* intermetallic ScMgSn$_3$ (space group #57): DFT (r2SCAN) magnitude of the Mg quadrupole coupling constant 3.78 MHz, highest Mg NQR frequency 1.13 MHz
* intermetallic LaNiIr$_2$Al$_4$ (space group #166): DFT (r2SCAN) N(E$_F$) 0.39 per eV per atom